r2SCAN+rVV10 run on monoclinic Sc4SnTe4 in C2/m, No. 12 finished: L* value = 68, CIE 1976 a* coordinate = 2, colour coordinate b* = -3, C* value in CIELAB color space = 4
r2SCAN meta-GGA run on tetragonal CrTiN in P4/nmm, No. 129 finished: slope of ln(magnetic moment) vs. ln(volume) = 2.94, bulk modulus = 187 GPa
r2SCAN meta-GGA run on orthorhombic CaAg2SnSe4 in Imma, No. 74 finished: minimum Sn–Se interatomic distance = 2.76 Å, minimum Ag–Se interatomic distance = 2.78 Å, minimum Ca–Se interatomic distance = 2.90 Å
r2SCAN+U+rVV10 run on FeZrCl6 in C2/c finished: mean combined spin moment of each Fe atom and the polarization it induces = 4 Bohr magnetons